Calculated properties

| Crystal | Symmetry | Case | Method | Computed band-gap energy [eV] |
|---|---|---|---|---|
| LiCuBi2O2S2 | P-4m2, tetragonal | - | revTPSS | 0.78 |
| Mg6STeSe4 | C2/m, monoclinic | - | DFT-PBEsol | 1.41 |
| Fr2KGaCl6 | Fm-3m, cubic | - | DFT-HSE06 | 4.81 |
| Lu2Se3 (lutetium(III) selenide) | R-3, rhombohedral | on the lattice of Sc2Se3 | DFT-HSE06 | 2.13 |
| MgCdSi2As4 | Aem2 | - | PBE0 | 0.82 |
| IrB | Cmcm | +1.5% biaxial strain in the (010) plane | HSEsol | 0.00 |
| Mg3Cu4Al | I4/mmm, tetragonal | - | DFT-PBEsol | 0.00 |
| Sr3Al2Cd4 | C2/m, monoclinic | - | BEEF-vdW | 0.00 |